First-principles data

At the RPBE//r2SCAN+rVV10 level, the reaction Zr* + 4 F* → Zr vacancy + ZrF4(g) at a top Zr atom (originally bonded to 6 F; already out on the surface, 6.4 Å from its lattice site) on fluorinated m-ZrO2(-111) with 18.0 F/nm² (rebuilt surface, 1.33 nm² simulation cell) (remark: not checked against measurements; the surface has many rebuilt forms, and lower ones may exist; the surface is metastable, as it has a lower form) shows an energy required for desorption of the etch product of 0.90 eV. According to HSE06-D3(BJ)//r2SCAN+rVV10, the reaction Al(CO)* + 3 F* → Al vacancy + AlF3(CO)(g) at a top Al atom (originally bonded to 6 F) on alpha-AlF3 (01-12), 6-fold coordinated site (periodic surface cell, 1.92 nm² in area) (remark: not checked against measurements; a state may be metastable) has an energy required for desorption of the etch product of 4.89 eV. At the r2SCAN+rVV10 level, the reaction Zr(OCH3)4* → Zr(OCH3)4(g) at the added Zr atom (originally bonded to 6 F) on β-ZrF4(100) + 1 ZrF4 unit (periodic surface cell, 1.54 nm² in area) (remark: not checked against measurements) shows an energy required for desorption of the etch product of 3.43 eV.